Simulation summary

Compound	Space group	Case	Functional	Remark	Smallest-magnitude principal value of the ¹³⁹La hyperfine tensor [MHz]	Middle eigenvalue of the ¹³⁹La hyperfine interaction tensor (ordered by absolute value) [MHz]	¹³⁹La A-tensor principal component (largest in magnitude) [MHz]
alpha-Al2O3	R-3c	La on Al's site next to Y on Al's site, charge -1, spin 1/2, about C1 symmetry, nucleus: La with 9 O at 2.18 to 3.06 Å, part of the defect, 3.37 Å from the atom with the most spin	DFT-HSE06	hardly checked against measurements for such a metal; the isotropic part lacks core polarization	109	123	139
m-zirconia	-	N_O-La_Zr pair, charge +3, spin 1/2, on the O site with 3 Zr at a mean 2.09 Å, about C1 symmetry, nucleus: La with 6 O at 2.21 to 2.43 Å and 1 N at 3.00 Å, part of the defect, 3.0 Å from the atom with the most spin	DFT-HSE06	the isotropic part lacks core polarization	-2.65	-3.69	-4.13